Compound, System, Theory, Remark, Isotropic ⁴⁵Sc hyperfine coupling a [MHz], Axial ⁴⁵Sc hyperfine coupling b (A∥ = a + 2b) [MHz]
zinc-blende CSi, "substitutional Sc impurity at the Si site, 3C polytype, charge 0, spin 1/2, about C3v symmetry, nucleus: Sc with 4 C at 2.10 to 2.17 Å, part of the defect, 2.17 Å from the atom with the most spin", PBEsol on HSE06 geometries, transition-metal guests' couplings missed their lab check, -12.1, 24.6